Task: estimate the GGA-PBEsol result for Cd3PSb (P3m1) (at 2 GPa).
Answer: theoretical E_gap 0.00 eV

Task: estimate the GGA-PBEsol result for rhombohedral Pt3Cu3Al2 (No. 166).
Answer: theoretical E_gap 0.00 eV